First-principles data

r²SCAN+rVV10 predicts that the reaction N-H* + Hf(MeCp)2Me(OMe) → N-Hf(MeCp)2Me* + MeOH (Hf(MeCp)2Me(OMe) = methoxo(methyl)bis(methylcyclopentadienyl)hafnium) at a full inhibitor layer of acetic acid (bound by AcOH + NH2* → C2H3O2* + NH3; 4.3 per nm²), less one molecule per cell, on amorphous Si₃N₄ film surface with NH₂ and NH site densities of 4.3 and 4.3 nm⁻², respectively (surface cell area 1.16 nm²) (remark: a spectator ligand has slipped on or left its metal; one patch of a glass that a learned potential made; the slab has a lower form) has a Bader charge of the reacting N atom at the transition state of -2.18 e, a Bader charge of the reacting H atom at the transition state of 0.60 e, a Bader charge of the reacting Hf atom at the transition state of 2.33 e and a Bader charge of the reacting O atom at the transition state of -1.25 e. r²SCAN+rVV10 gives the reaction SiMe3(NHSiMe3) → hmds* + H* (by N-H scission; SiMe3(NHSiMe3) = hexamethyldisilazane) on clean ruthenium (0001) surface (surface cell area 1.01 nm²) a Bader charge of the reacting N atom at the transition state of -2.01 e and a Bader charge of the reacting H atom at the transition state of 0.07 e.